Computed values

r2SCAN meta-GGA run on trigonal SrPd5H6 (P3m1, trigonal) finished: abs(ΔV/V_empty) on insertion of its H = 21.3 %